{"formula": "isolated slab with 8 metal-atom layers built from bulk Fm-3m HfO₂ in the (111) orientation", "case": "bare slab, symmetry preserved", "xc": "one-shot HSE06 on r2SCAN+rVV10 orbitals and geometries", "remark": "not checked against measurements", "energy of the uncleaved crystal above the bulk monoclinic phase (space group P21/c) [meV per cation]": 238.1}
{"formula": "free-standing (100) slab of nonpolar orthorhombic (Pbcn) ZrO₂ with 5 cation layers", "case": "clean slab, indexed to a 5.0 × 5.6 × 5.2 Å bulk cell", "xc": "PBEsol on r2SCAN+rVV10 geometries", "remark": "not checked against measurements", "energy of the uncleaved crystal above the bulk monoclinic phase (space group P21/c) [meV per cation]": 159.5}
{"formula": "a free-standing (111) film of 3 cation layers cut from polar orthorhombic (Pca21) Hf0.5Zr0.5O2", "case": "polar axis c, Hf and Zr in alternate planes, bare", "xc": "PBEsol on r2SCAN+rVV10 geometries", "remark": "not checked against measurements", "energy of the uncleaved crystal above the bulk monoclinic phase (space group P21/c) [meV per cation]": 55.2, "vacuum level of the positively polarized surface relative to the negatively polarized surface [eV]": -0.80}